Simulation summary

Task: estimate the r2SCAN result for orthorhombic Rh6CuGa5 (Cmmm).
Answer: electrons per atom (filled shells, Ga 4p) 2.1 and band centre from the Fermi level (filled shells, Ga 4p) -4.47 eV